DFT results

## L10 MgIn
PBEsol + Boltzmann transport with electron-phonon scattering results
remark: the same calculation in r2SCAN missed its lab check on Hall coefficients for a constant mean free path; the functionals disagree on the Hall coefficient's sign
ordinary Hall coefficient for B ∥ a and ωcτ ≪ 1 at 295 K (RH < 0 for electrons): -0.154 ×10⁻¹⁰ m³/C
295 K low-field ordinary Hall coefficient (B along c, electrons negative, holes positive): -0.177 ×10⁻¹⁰ m³/C
direction-averaged ordinary low-field Hall coefficient RH at 295 K (negative for electrons): -0.162 ×10⁻¹⁰ m³/C
phonon-limited Hall mobility at 295 K from direction-averaged transport coefficients: 3.2 cm² V⁻¹ s⁻¹

## elementary step SiClF* → SiF* + Cl* at the Co/Si-terminated (100) surface of CoSi
optB88-vdW//rev-vdW-DF2 results
remark: the same calculation in rev-vdW-DF2 missed its lab check; the saddle has no imaginary mode on a rigid slab
Ea from the adsorbed reactant: 0.38 eV

## Langmuir-Hinshelwood step O* + C5H5* → OH* + cyclo[CCHCHCHCH]* on the (0001) facet of Ru
rev-vdW-DF2 results
remark: not checked against measurements
energy of reaction with all species adsorbed separately: 1.05 eV

## wurtzite GaN with zirconium substituted on 12.5% of cation sites and a compensating cation-vacancy concentration of 4.17% of cation sites, stress-free, one quasi-random Ga40Zr6N48 cell, uniform polarization reversal through the layered hexagonal structure
r2SCAN+rVV10 results
cell volume per cation at the saddle point: 22.95 Å^3
saddle-point c/a ratio: 1.402
computed VBM–CBM gap (at the transition state): 1.95 eV

## amorphous HfO2 on amorphous SiO2, O atom (bonded to 1 Si at 1.63 Å and 2 Hf at 2.13 to 2.20 Å; 4.6 Å from the defect's centre; 1.0 Å into the amorphous HfO2 from the interface) at an O vacancy (charge -1; spin moment 1 μB; 3.1 Å into the amorphous SiO2 from the interface) in a stack
r2SCAN ΔSCF on HSE06 geometries results
remark: atoms' shifts narrowly missed their lab check; one small model of the interface; the mean of any spin-split line
O 1s core-electron binding energy shift (ΔCEBE), zeroed at the interior average of the amorphous HfO2 film without the defect: 0.59 eV

## anatase TiO2 with 1 Y for Ti and 1 Sb for Ti in 8 formula units, lowest arrangement found, stress-free, space group Cm, the ideal anatase cell's axes a ≤ b, single domain at 0 K and fixed strain
DFT (LDA) results
remark: the same calculation in r2SCAN+rVV10 missed its lab check; functionals disagree on whether it's polar; the cell is polar, so this may be a frozen ferroelectric's response
minimum eigenvalue of the total (electronic + ionic) dielectric tensor: 19.3
middle eigenvalue of the static dielectric tensor: 32.1
ε_static (largest eigenvalue): 92.6

## baddeleyite-type HfO2, Cr incorporated on the Hf sublattice, charge -2, spin 2, about C1 symmetry, nucleus: Hf with 7 O at 2.04 to 2.28 Å, 3.48 Å from the atom with the most spin, mean of 2 alike
r2SCAN on HSE06 geometries results
site spin magnetisation (Voronoi-cell integration): 0.006 electrons

## Ni3B [Pnma], r2SCAN structure, axes c < a < b
LAK results
Fermi velocity averaged over the Fermi surface: 2.73 ×10⁵ m/s